Formula; Space group; Case; Functional; Remark; Result
amorphous Ga2O3; -; "O atom (bonded to 3 Ga; 2.52 Å from the defect) at an O vacancy (charge +2; the missing O was bonded to 3 Ga; nearest metals Ga at 1.8 Å, Ga at 2.5 Å, Ga at 2.5 Å, Ga at 2.5 Å and Ga at 3.1 Å)"; DFT (r2SCAN); "not checked against measurements; a learned potential made the glass; includes a lasting rearrangement of the glass; without the cell's charged background, about 0.2 eV higher per unit of positive charge; with the core hole its sign may differ"; "initial-state ΔBE(O 1s) vs. the O mean in the defect-free film 0.12 eV; initial-state contribution to the O 1s binding energy shift, referenced to the same atom with no defect present 0.65 eV"
reaction HI* → H* + I* on Ru(0001) precovered with 2.5 acac per nm²; -; 1.59 nm² cell, acac: acetylacetonate; harmonic transition-state theory on r2SCAN+rVV10//rev-vdW-DF2; "the same calculation in rev-vdW-DF2 missed its lab check on clean surfaces' barriers; the layer rearranges into a higher form than its reference, and a lower one may exist; a lower path, on which other bonds change too, may exist; the saddle is mainly another motion than the bond's breaking"; base-10 logarithm of the per-site reverse rate constant in s⁻¹ at 300 °C and unit coverages -12.4
amorphous In-Ga-Zn-O (In:Ga:Zn = 2:3:1); -; "O atom (neighbours Ga at 1.76 Å (which has 3 O), In at 2.06 Å (6 O), Zn at 2.17 Å (5 O); 3.11 Å from the defect) at an O vacancy (charge +2; the missing O was bonded to 2 In and 2 Ga; nearest metals Ga at 2.4 Å, In at 2.5 Å, Ga at 2.6 Å, In at 2.9 Å and In at 3.6 Å), broadening = 1 eV, energy calibrated to expt. ZnO peak"; r2SCAN with a full core hole; "such values missed their lab check; a learned potential made the glass"; E_peak (O K-edge XAS, peak 5 of 5) 545.5 eV
monoclinic HfO2; -; F_O–Si_Hf pair, charge 0, spin 1/2, on the O site with 3 Hf at a mean 2.08 Å, about C1 symmetry, nucleus: O with 1 Si at 1.72 Å and 2 Hf at 2.12 to 2.13 Å, 1.72 Å from the atom with the most spin; r2SCAN on HSE06 geometries; -; local spin population from Voronoi analysis 0.047 electrons
polar orthorhombic (Pca21) ZrO2 with Al on 6.25% of the cation sites and W on 3.12% of the cation sites; -; stress-free, one quasi-random Zr29Al2WO64 cell, uniform polarization reversal with oxygen crossing the cation planes, through Pbcm; r2SCAN+rVV10; -; "cell volume per cation at the saddle point 32.63 Å3; computed electronic band gap (at the transition state) 2.91 eV"
amorphous In-Ga-Zn-O (In:Ga:Zn = 3:2:1); -; "O atom (bonded to 1 In and 2 Ga; 2.65 Å from the defect) at an O vacancy holding one H (charge -1; as H on metal; the missing O was bonded to 2 In and 2 Ga; nearest metals Ga at 1.7 Å, Ga at 1.9 Å, In at 2.9 Å, In at 3.4 Å and In at 3.4 Å)"; HSE06 on r2SCAN geometries; "such values missed their lab check; a learned potential made the glass; it may ionize in a larger cell; metals trap two of the electrons, and in HSE06 such forms are almost never as stable as charge +1; includes a lasting rearrangement of the glass"; ¹⁷O quadrupolar coupling constant C_Q 4.93 MHz
Mn substituting for Ni at the Σ7 (321)[-111] symmetric tilt grain boundary in CsCl-type NiAl; -; one solute atom per 0.92 nm²; RPBE; not checked against measurements; E_seg,min (from a substitutional site in bulk NiAl, negative if bound) -0.35 eV
amorphous In-Ga oxide (In:Ga = 1:2); -; "Ga atom (neighbours O at 1.80, 1.82, 1.90 and 1.99 Å; nearest metal Ga at 2.97 Å; 2.1 Å from the defect) at an O vacancy (charge +2; the missing O was bonded to 1 In and 2 Ga; nearest metals Ga at 2.1 Å, Ga at 2.2 Å, In at 2.9 Å, In at 3.3 Å and Ga at 3.4 Å)"; HSE06 ΔSCF on r2SCAN geometries; "not checked against measurements; a learned potential made the glass; without the cell's charged background, about 0.2 eV higher per unit of positive charge"; XPS chemical shift ΔEb of the Ga 2p level relative to its mean in the defect-free film 0.35 eV
W2N; I4_1/amd, tetragonal; Bi_N; DFT (r2SCAN); "not checked against measurements; the host's order may not be its lowest; the ideal crystal is unstable in this method"; E_sol(Bi) vs. bulk Bi and N2 12.30 eV
Si0.5Ge0.5(100)(2×1) surface with one chlorine atom bonded to each end of every dimer; -; "Ga atom (in C2H6Ga; bonded to 2 C, and to 2 Cl of the surface) of reacted GaMe3 (split into C2H6ClGa (with Cl from the slab, on Cl) and CH3 (on Ge)), coverage 0.82 × 10¹⁴ cm⁻²"; r2SCAN ΔSCF on r2SCAN+rVV10 geometries; "its lab check passed, but had no case like this; one random arrangement of the alloy; its calibration, in a metal, may not carry over; other products may be lower"; BE(Ga 2p3/2) relative to E_vac of the surface prior to adsorption (single-line experimental calibration) 1123.00 eV
wurtzite AlN; -; O_N–Zr_Al pair, charge 0, spin 1, about Cs symmetry, nucleus: Al with 4 N at 1.84 to 1.90 Å, 3.26 Å from the atom with the most spin, mean of 2 alike; PBEsol on HSE06 geometries; the ground state is unsure; local spin population from Voronoi analysis 0.015 electrons
(2×1) Si(100) with one hydrogen atom chemisorbed on each atom of the surface dimers; -; "etch step H2O2(g) → H2O (near the surface, with no covalent bond to it) + O (on the site's neighbour Si and a further Si), with the surface's Si-Si and As-Si parted (the first reaction of H2O2 near the Si-Si back bond of (*Si)2(*SiH)SiH; doped with As; As in place of a subsurface Si, two bonds from the site), lateral cell size: 1.18 nm²"; r2SCAN+rVV10; a state is metallic, and so sensitive to the k-mesh; "zero-point contribution to the activation barrier measured from the adsorbed reactant -0.09 eV; ZPE correction to ETS (referenced to the separated reactants) -0.06 eV; ΔE_ZPE of adsorption into the pre-reaction state 0.04 eV"